DFT results

With LAK with a full core hole on r2SCAN geometries, we obtain for an O atom (neighbours Ga at 1.84 Å (which has 5 O), Zn at 1.92 Å (4 O), In at 2.10 Å (5 O)) in amorphous InGaZnO4 cooled from the melt at 270 K/ps (defect-free, quenched sample 3, 1 eV broadening, energy scale calibrated to ZnO's measured peak) (remark: not checked against measurements; a learned potential made the glass) an O K-edge absorption cross section at the 1st of 3 peaks of 1.13 Mb, an oxygen K-edge photoabsorption cross section at peak 2 of 3 of 0.57 Mb and an O K-edge XANES peak cross-section (peak 3 of 3) of 0.44 Mb.